Computed values

Rb2InLaS4 (space group P2/m)
functional: PBEsol
V/N: 27.4 Å^3/atom

NaGaSe2 (space group I-42d)
functional: r²SCAN+D3(BJ)-ATM
V/N: 25.8 Å^3/atom